Computed values

Q: What does r2SCAN give for magnesium diffusing interstitially in tantalum diboride [P6/mmm, hexagonal]?
A: The Bader charge of Mg in the lowest-energy configuration is 1.54 e, the magnetic moment of the magnesium atom in the minimum-energy configuration is 0 μ_B, the ΔV<sub>rel</sub> (ground state) is 23.6 Å³, the closest Mg-B contact in the lowest-energy structure is 2.03 Å and the closest Mg-Ta contact in the lowest-energy structure is 2.61 Å.